Calculated properties

* triclinic W$_{2}$NbTaBC [P1]: HSE06 calculated VBM–CBM gap 0.00 eV
* cubic TiS2 [Fd-3m]: GFN1-xTB (tight binding) (remark: without LO-TO splitting) top zone-centre optical mode 334 1/cm